Calculations on calcium carbonate (Pnma) (+2% biaxial strain in the (010) plane, other dimensions held) with DFT-PBE (remark: doubtful) yield a hole mass (harmonic mean over directions) of 3.013 m_e.
With DFT-PBE, we obtain for Rb2SrCaBr6 (P21/c) (remark: doubtful) a hole mass (harmonic mean over directions) of 1.524 m_e.
Calculations on NaLaTi2O6 (I-42m) with BLYP (remark: doubtful) yield a hole mass (harmonic mean over directions) of 2.078 m_e.
With DFT-r2SCAN, we obtain for NaLaSn2O6 (P4/mmm) (remark: doubtful) a hole mass (harmonic mean over directions) of 1.947 m_e.